Simulation summary

| crystal | symmetry | case | method | remark | isotropic hyperfine coupling constant a_iso for ¹¹⁵In [MHz] | anisotropic ¹¹⁵In hyperfine interaction constant b (A∥ = a + 2b) [MHz] |
|---|---|---|---|---|---|---|
| monoclinic IGZO | #10 | Os_Ga defect, Ga and Zn ordered in rows, charge +3, spin 1, about Cs symmetry, nucleus: In with 6 O at 2.14 to 2.39 Å, 3.72 Å from the atom with the most spin | DD-PBE0 on HSE06 geometries | the isotropic part lacks core polarization | -6.16 | 1.79 |